{"compound": "monoclinic GaAlBN3", "space_group": "Cc", "system": "neutral aluminum-on-nitrogen antisite defect (AlN) (site 1 of 3), 36-atom supercell", "method": "DD-PBE0", "theoretical highest occupied to lowest unoccupied eigenvalue gap [eV]": 1.762}
{"compound": "monoclinic ordered Hf0.5Zr0.5Se1.5Te0.5", "space_group": "Pm", "system": "neutral selenium-on-tellurium antisite defect (SeTe) (next to 1 Hf and 2 Zr), 24-atom supercell", "method": "rVV10", "theoretical highest occupied to lowest unoccupied eigenvalue gap [eV]": 0.000}
{"compound": "hexagonal ordered SnW0.5Mo0.5S4", "space_group": "P-6m2", "system": "substitutional chlorine impurity at the sulfur site (ClS) (site 2 of 4), doped with 3.12% chlorine", "method": "r²SCAN+rVV10", "theoretical highest occupied to lowest unoccupied eigenvalue gap [eV]": 0.000}
{"compound": "hexagonal SrP", "space_group": "P-62m", "system": "substitutional sulfur impurity at the phosphorus site (SP) (site 1 of 2), sublattice concentration 1/18", "method": "GGA-PBEsol", "theoretical highest occupied to lowest unoccupied eigenvalue gap [eV]": 0.000, "theoretical max. energy gap near E_F [eV]": 0.312}
{"compound": "monoclinic Ga7P3As2Sb2", "space_group": "Cm", "system": "neutral gallium vacancy (VGa) (next to 4 Sb), 42-atom supercell", "method": "HSE", "theoretical highest occupied to lowest unoccupied eigenvalue gap [eV]": 0.000}
{"compound": "GdNbO4", "space_group": "C2/c", "system": "Ir substituting for Nb, 1 in 4", "method": "HISS", "theoretical highest occupied to lowest unoccupied eigenvalue gap [eV]": 2.434, "total spin moment per cell [μ_B]": 30, "maximum local spin moment [μ_B]": 6.940}
{"compound": "tetragonal SnS2", "space_group": "I-42d", "system": "substitutional antimony impurity at the tin site (SbSn), sublattice concentration 1/10", "method": "DD-r²SCANH", "theoretical highest occupied to lowest unoccupied eigenvalue gap [eV]": 1.491, "total spin moment per cell [μ_B]": 1, "maximum local spin moment [μ_B]": 0.144}
{"compound": "epsilon-MoO3", "system": "substitutional silicon impurity at the molybdenum site (SiMo), sublattice concentration 1/8", "method": "TM", "theoretical highest occupied to lowest unoccupied eigenvalue gap [eV]": 0.438}
{"compound": "Ca2Ta2O7", "space_group": "Fd-3m", "system": "Au substituting for Ca, 1 in 8", "method": "HSE12s", "theoretical highest occupied to lowest unoccupied eigenvalue gap [eV]": 1.933, "total spin moment per cell [μ_B]": 1, "maximum local spin moment [μ_B]": 0.655}
{"compound": "monoclinic As2S5", "space_group": "C2/c", "system": "substitutional tin impurity at the arsenic site (SnAs), sublattice concentration 1/8", "method": "PBEsol0", "theoretical highest occupied to lowest unoccupied eigenvalue gap [eV]": 1.848, "total spin moment per cell [μ_B]": 1, "maximum local spin moment [μ_B]": 0.282}
{"compound": "triclinic NaCuZr2F11", "space_group": "P-1", "method": "HISS", "theoretical highest occupied to lowest unoccupied eigenvalue gap [eV]": 6.551, "maximum local spin moment [μ_B]": 0.875}
{"compound": "monoclinic Gd5V2O12", "space_group": "C2", "system": "neutral oxygen vacancy (Vac_O) (site 6 of 6), 38-atom supercell", "method": "HSE", "theoretical highest occupied to lowest unoccupied eigenvalue gap [eV]": 2.134, "total spin moment per cell [μ_B]": 74, "maximum local spin moment [μ_B]": 6.933}